Calculated properties

Compound	Space group	Case	Method	Remark	Result
Ge-Ge bond breaking by HF in aqueous germanium etching (cluster model GeH2(GeH3)-GeH3)	-	adduct-free direct pathway, 1 M etchant, 4 added explicit waters	ωB97M-V/C-PCM//B3LYP-D4	this method missed its lab check; the change with temperature is unreliable; a structure keeps a stray imaginary mode; ωB97M-V's barriers for Ge and SiGe are far above those from measured etch rates	log10 of the reaction rate per bond in 1/s from the Eyring equation at 80 °C with 1 M etchant -12.4
a Ga vacancy with added 3 H near the interface of amorphous Al2O3 on amorphous InGaZnO4	-	2.2 Å into the amorphous InGaZnO4 from interface 1	r²SCAN	one site in one model; an unsure charge correction; the passivant doesn't stay bonded at the defect; the defect moves or rebonds away from this site; its depth differs with its charge; not checked against measurements	passivation reaction energy referenced to H2 molecules, with the Fermi level at mid-gap of amorphous InGaZnO4 (negative = exothermic) -6.36 eV
gas-phase protolysis Pt(CH3)2(cod) + CH3CH(CH3)OH → Pt(CH3CH(CH3)O)(CH3)(cod) + CH4	-	cod: 1,5-cyclooctadiene	PW6B95-D3(BJ)//ωB97X-D3(BJ)	the same calculation in ωB97M-V missed its lab check on transition metals' reaction enthalpies	298 K reaction enthalpy -33.6 kJ mol⁻¹
gaseous W(NMe2)	-	name: (dimethylamido)tungsten	G0W0@ωB97X-D3(BJ)//ωB97X-D3(BJ)	not checked against measurements	BE of occupied level 13 (levels counted from the highest, degeneracies grouped) 23.4 eV; BE of occupied level 14 (levels counted from the highest, degeneracies grouped) 27.9 eV
exchange reaction SiH2I2(g) + SiH(CH3)3(g) → SiH3I(g) + SiI(CH3)3(g)	-	-	transition-state theory with Eckart tunneling on ωB97M-V//ωB97X-D3(BJ)	not checked against measurements; part of the path wasn't followed, so the barrier may be higher	common logarithm of the high-pressure limiting rate coefficient in cm³ molecule⁻¹ s⁻¹ at 100 °C -33.6; common logarithm of the high-pressure limiting rate coefficient in cm³ molecule⁻¹ s⁻¹ at 200 °C -29.6; common logarithm of the high-pressure limiting rate coefficient in cm³ molecule⁻¹ s⁻¹ at 300 °C -26.9; common logarithm of the high-pressure limiting rate coefficient in cm³ molecule⁻¹ s⁻¹ at 400 °C -25.0
gallium mononitride (GaN)	-	F_i–v_Ga, net spin moment: 1 μB for charge -1, 0 μB for charge -2	HSE06	such values missed their lab check	Franck–Condon shift d_FC in charge state -1, from the geometry of charge state -2 0.57 eV; Huang–Rhys factor in charge state -1, starting from the geometry of charge state -2 15; accepting-mode phonon energy ħΩ for charge state -1, along the -1/-2 configuration coordinate 32 meV; Franck–Condon shift d_FC in charge state -2, from the geometry of charge state -1 0.67 eV; Huang–Rhys factor in charge state -2, starting from the geometry of charge state -1 17; accepting-mode phonon energy ħΩ for charge state -2, along the -1/-2 configuration coordinate 34 meV
decomposition of Al(CH3)2Cl* to Al(CH3)Cl* + CH3* on the (110) face of CoAl terminated by both aluminum and cobalt and carrying 14.3 Al adatoms per square nanometer	-	0.91 nm² surface supercell	rev-vdW-DF2	-	d(Al–C) at the transition state for the bond being cleaved 2.84 Å; imaginary frequency of the transition state (magnitude, rigid slab) 71 cm-1; Bader charge on the adsorbate in the transition state (net) -1.25 e; change in forward activation energy on including zero-point energy -0.02 eV
hafnium(IV) silicate (HfSiO4)	I4_1/amd	Fe_Hf, energetically preferred configuration in each charge state	r²SCAN	not checked against measurements	(-1/-2) charge transition level above the VBM 3.61 eV; ∂(ε(-1/-2) − E_VBM)/∂P 40 meV/GPa; rate of change with pressure of E_C − E_T for the (-1/-2) level -16 meV/GPa
amorphous InGaO_x (In/Ga = 2/1)	-	Ga atom (bonded to 4 O; 3.45 Å from the defect) at an O vacancy holding one H (charge +1; as H on metal; the missing O was bonded to 2 In and 2 Ga; nearest metals Ga at 1.8 Å, Ga at 2.6 Å, In at 2.7 Å, Ga at 3.5 Å and Ga at 3.5 Å)	HSE06 on r2SCAN geometries	such values missed their lab check; a learned potential made the glass; includes a lasting rearrangement of the glass	nuclear quadrupole coupling constant C_Q of ⁷¹Ga 15.2 MHz
Ga diffusion along the coincidence interface between Cu (111) and the N-terminated (0001) face of WC-type TaN	-	lattices matched 4:3 by surface cells, in-plane rotation 30°, TaN lattice strained to fit by -0.6% and -0.6%	RPBE	the same calculation in r2SCAN missed its lab check; an idealized interface	segregation energy relative to the most stable site in bulk Cu (negative = favourable) -0.06 eV
reaction Ti(N(CH3)2)2Cl2* → Ti(CH3NCH2)(N(CH3)2)Cl2* + H* on Al-terminated Al3Ti(110) precovered with 2.9 N(CH3)2 per nm²	-	1.4 nm² surface supercell	RPBE//rev-vdW-DF2	the layer rearranges into a higher form than its reference, and a lower one may exist; the program warned about an electronic state; the reactant is unbound in this method, so this means little	activation energy (E_a) relative to the adsorbed reactant state 1.41 eV
pristine cobalt (0001) substrate	-	C atom (in C2H6Ga; bonded to 3 H and Ga; one of 2 alike) of the adsorbed product of the step GaMe3 → GaMe2* + Me*, adsorption density 1.19 nm⁻²	r2SCAN ΔSCF on r2SCAN+rVV10 geometries	its lab check passed, but had no case like this; the product may have lower forms	C 1s BE (vs. E_F, one-point calibration to experiment) 283.17 eV
β-Si3N4(0001) termination carrying 6.0 OH + 6.0 NH per nm²	-	F atom (bonded to B) of intact adsorbed BF3, adsorption density 0.67 nm⁻²	r2SCAN on r2SCAN+rVV10 geometries	the surface is metastable, as it has a lower form; a bond of the surface opens	Bader charge on F in the ground state -0.84 e; F Bader charge (core-hole state, incl. hole charge) 0.01 e; increase in the adsorbate's Bader electron population with the core hole (an overestimate of the charge transfer) 0.10
magnesium monoxide (MgO)	-	Os_Mg, charge -1, spin 1/2, about D4h symmetry, nucleus: O with 5 Mg at 1.90 to 2.07 Å and 1 Os at 2.43 Å, 2.43 Å from the atom with the most spin, mean of 2 alike	r2SCAN on HSE06 geometries	-	¹⁷O C_Q -0.37 MHz; N↑ − N↓ in the atom's Voronoi cell 0.123 electrons
beta-Ga2O3	C2/m	Ca on Ga's site next to In on Ga's site, charge 0, spin 1/2, on the Ga site with 6 O at a mean 2.00 Å and the Ga site with 6 O at a mean 2.00 Å, about C1 symmetry, nucleus: O with 2 Ga at 1.90 to 2.06 Å and 1 Ca at 2.32 Å, with the most spin	PBEsol on HSE06 geometries	-	¹⁷O hyperfine coupling (A_xx + A_yy + A_zz)/3 -24.4 MHz; A_dip(¹⁷O) (A∥ = A_iso + 2A_dip) -75.7 MHz; ¹⁷O C_Q -6.91 MHz; N↑ − N↓ in the atom's Voronoi cell 0.518 electrons
m-hafnium dioxide	-	Zr_Hf–Sr_Hf, charge -2, atom: Sr with 7 O at 2.27 to 2.46 Å, part of the defect	HSE06 ΔSCF on r2SCAN geometries	such values missed their lab check, which had only other elements	Sr 3d core-level binding energy shift relative to substitutional Sr on the Hf site in charge state -2 0.04 eV
amorphous InGaO_x (In/Ga = 1/5)	-	Ga atom (bonded to 5 O; 3.91 Å from the defect) at interstitial H (charge +1; as a hydroxyl; nearest metals Ga at 2.3 Å, In at 2.6 Å, Ga at 2.7 Å, In at 2.9 Å and In at 2.9 Å)	HSE06 on r2SCAN geometries	such values missed their lab check; a learned potential made the glass	nuclear quadrupole coupling constant C_Q of ⁷¹Ga 13.2 MHz
hydrogenated amorphous silicon-carbon alloy (a-SiC:H) with 42 at.% H (model composition Si40C44H60)	-	reaction Si-C + HBr → Si-Br + H-C of one molecule with one Si-C bond, mean value for 3 representative bonds	PBE0-D3(BJ) on r2SCAN+rVV10 geometries	the same calculation in r2SCAN+rVV10 missed its lab check on reaction energies; the glass is a bond-switching model; many such bonds gave no path	reaction energy relative to the gas-phase molecule and the pristine glass (negative = exothermic) 1.06 eV
an extra Y atom in amorphous TiB2	-	relaxed from the largest voids, mean over sites	PBEsol on r2SCAN geometries	not checked against measurements; a learned potential made the glass; the glass settled further at some sites	formation energy in the Y-rich limit (bulk Y reference) -1.65 eV
Li-B codoped zincblende ZnO with 25% and 25% of the cations replaced, respectively	-	unstressed, disorder represented by a single Zn24Li12B12O48 quasirandom cell	HSE06 on r2SCAN+rVV10 geometries	not checked against measurements	VBM relative to wurtzite, aligned at the anions 0.33 eV; CBO with respect to the wurtzite phase (anion-aligned, positive if higher than in wurtzite) -0.10 eV
amorphous GaZnO_x (Ga/Zn = 1/1)	-	O atom (neighbours Ga at 1.88 Å (which has 4 O), Ga at 1.89 Å (4 O), Zn at 1.99 Å (4 O); 2.38 Å from the defect) at an O vacancy holding one H (charge +1; as H on metal; the missing O was bonded to 2 Ga and 2 Zn; nearest metals Ga at 1.8 Å, Ga at 2.1 Å, Zn at 2.4 Å, Zn at 2.4 Å and Zn at 3.5 Å)	LAK ΔSCF on r2SCAN geometries	not checked against measurements; a learned potential made the glass; without the cell's charged background, about 0.2 eV higher per unit of positive charge	O 1s core-level binding energy shift relative to the O average in the defect-free film 0.28 eV
bixbyite indium sesquioxide	Ia-3	Al_In–Al_In, charge +1, spin 1/2, on the In site with 6 O at a mean 2.18 Å and the In site with 6 O at a mean 2.19 Å, about C1 symmetry, nucleus: O with 1 Al at 1.88 Å and 2 In at 2.32 to 2.34 Å, with the most spin	DD-PBE0 on HSE06 geometries	-	¹⁷O hyperfine coupling (A_xx + A_yy + A_zz)/3 -38.9 MHz; A_dip(¹⁷O) (A∥ = A_iso + 2A_dip) -110 MHz; ¹⁷O C_Q -12.1 MHz; N↑ − N↓ in the atom's Voronoi cell 0.713 electrons
clean NiSi(010) (Pnma setting, b the shortest axis)	-	surface Ni atom (bonded to H and 4 Si, and to B of the adsorbate; 0.2 Å above the adsorbate-free surface's top heavy atom) beside intact adsorbed BH3, adsorption density 0.89 nm⁻²	RPBE ΔSCF on r2SCAN+rVV10 geometries	its lab check passed, but had no case like this; the thin slab distorts; the surface is metastable, as it has a lower form; its calibration, in a metal, may not carry over	Ni 2p3/2 BE (vs. E_F, one-point calibration to experiment) 853.06 eV
amorphous In-Zn oxide (In:Zn = 1:2)	-	O atom (bonded to 2 In and 2 Zn; 3.95 Å from the defect) at interstitial H (charge -1; as H on metal; nearest metals Zn at 1.8 Å, In at 1.9 Å, In at 2.3 Å, Zn at 2.8 Å and Zn at 3.2 Å)	r²SCAN	not checked against measurements; a learned potential made the glass; usually not the lowest form at this charge; includes a lasting rearrangement of the glass; without the cell's charged background, about 0.2 eV higher per unit of positive charge; with the core hole its sign may differ	O 1s XPS binding energy shift (initial-state approximation) referenced to the mean of all O sites in the defect-free film 0.26 eV; O 1s binding energy shift in the initial-state approximation, relative to the same atom without the defect -0.01 eV
SiO2(101) (α-cristobalite, 4.9 single silanols/nm²)	-	reaction O-Zr(NEtMe)3* + H2 → O-ZrH(NEtMe)2* + HNEtMe (co-reactant's ligand exchange; following O-H* + Zr(NEtMe)4 → O-Zr(NEtMe)3* + HNEtMe; the grafted Zr is bonded to one O and one OH of the surface), 1.63 nm² surface cell	r2SCAN+rVV10	-	change in zero-point energy from the adsorbed initial state to the transition state 0.08 eV; zero-point energy of the transition state relative to that of the isolated reactants 0.12 eV; ΔZPE_ads (pre-reaction state) 0.05 eV; ZPE correction to the reaction energy from separated reactants to separated products 0.17 eV
clean gold (111) surface	-	reaction SiH4 → SiH3* + H* (dissociative adsorption), surface cell area 1.16 nm²	r2SCAN+rVV10	-	change in activation energy on including ZPE, with the adsorbed state as the initial state -0.07 eV; ΔZPE of the transition state relative to the separated reactants -0.06 eV; zero-point vibrational contribution to ΔE_ads in the pre-reaction state 0.01 eV; zero-point energy correction to the reaction energy from the separated reactants to the product -0.06 eV
amorphous GaZnO_x (Ga/Zn = 1/5)	-	Zn atom (bonded to 3 O and 1 H; to 4 O without the defect; 1.85 Å from the defect) at an O vacancy holding one H (charge +1; as H on metal; the missing O was bonded to 4 Zn; nearest metals Zn at 1.8 Å, Zn at 1.9 Å, Zn at 2.6 Å, Zn at 2.7 Å and Zn at 3.1 Å)	HSE06 on r2SCAN geometries	such values missed their lab check; a learned potential made the glass	QCC C_Q for Zn-67 -21.6 MHz
amorphous In-Ga-Zn oxide (In:Ga:Zn = 5:1:3)	-	O atom (bonded to 4 In at 2.12 to 2.28 Å), defect-free, quenched sample 6	r²SCAN	such values missed their lab check; a learned potential made the glass	C_Q(¹⁷O) 2.00 MHz; asymmetry parameter η of the electric field gradient tensor 0.43
zinc monoselenide (ZnSe)	-	P_Se, net spin moment: 1 μB for charge 0, 0 μB for charge -1	HSE06	such energies were too low in their lab check	vertical emission energy for radiative capture of an electron by the defect in charge state 0 1.70 eV; vertical optical transition energy for hole ionization at q = 0 0.72 eV
an extra Ag atom in amorphous La2Si2O7	-	charge 0, mean over cells	r²SCAN	a learned potential made the glass	Bader charge on the silver (Ag) atom before migration 0.14 e; net spin moment at the start of migration 1 Bohr magnetons; shortest interatomic distance to Ag in the initial state of migration 2.35 Å; network deformation energy of the glass in the initial configuration of the diffusion hop 0.24 eV
planar-constrained hexagonal h-BeO with 16.7% of the cations replaced by Zn	-	unstressed, disorder represented by a single Be40Zn8O48 quasirandom cell	r2SCAN+rVV10	-	cell volume normalised by the number of cation sites 17.19 Å3; c/a 1.832
aluminium arsenide (AlAs)	-	v_As–C_As, charge +2, Cs symmetry, local vibrational mode: the 6th highest of 8, in a phonon gap	r²SCAN	the structure may be metastable in r2SCAN	fraction of the mode's kinetic energy on one Al atom 2.04 Å from the defect C atom 0.03